Simulation summary

CaGaGeH (P3m1), -1% biaxial strain in the (0001) plane by PBE (remark: without LO-TO splitting) -> top zone-centre optical mode 1149 1/cm
TaVRe2 (P2/m) by rev-vdW-DF2 -> density of states within about 0.2 eV of the Fermi energy 0.590 states/eV per atom, mean carrier speed at the Fermi energy 5.484 10⁵ m/s